DFT results

With r²SCAN, we obtain for NbMoPd [#129] (biaxial ε∥ = +1%, (001) plane) a mean atomic volume of 16 Å³ per atom. Calculations on Ni4TeS3 [#6] (uniaxial strain ∥ [100]: +0.75%) with r2SCAN+rVV10 yield a mean atomic volume of 17 Å³ per atom. Calculations on Ca6MgCd3Al2 [#107] with r²SCAN yield a mean atomic volume of 28 Å³ per atom. Calculations on BeCdSn2SbAs3 [#8] (biaxial ε∥ = -2.4%, (001) plane) with HISS yield a mean atomic volume of 25 Å³ per atom. With PET-OMAD-S (machine-learned potential), we obtain for MgLaCuP2 [#8] a mean atomic volume of 20 Å³ per atom. Calculations on Zn2Hf2BiSb [#74] with PET-OMAD-S (machine-learned potential) yield a mean atomic volume of 21 Å³ per atom. With WC, we obtain for NaC2N2Br [#12] a mean atomic volume of 19 Å³ per atom. With PET-OMat-S (machine-learned potential), we obtain for Y10PN [#10] a mean atomic volume of 29 Å³ per atom.